Calculated properties

We ran PET-OMat-S (machine-learned potential) on Ga3Mn6MgAs3 (P-6m2) ((0001) in-plane biaxial strain of +2.4%) and found that its total energy per atom referenced to zero strain is 13.25 meV atom⁻¹ and its average in-plane normal stress (+ tensile, − compressive) is 5.635 GPa.
We ran PET-OMat-S (machine-learned potential) on NiPtFe6 (P4/mmm) (-0.75% strain applied along the [110] axis) (remark: doubtful: it relaxed to a cell whose proportions differ from the given one's by over 8%) and found that its total energy per atom referenced to zero strain is 0.176 meV atom⁻¹ and its axial stress under uniaxial loading (tensile positive) is -0.633 GPa.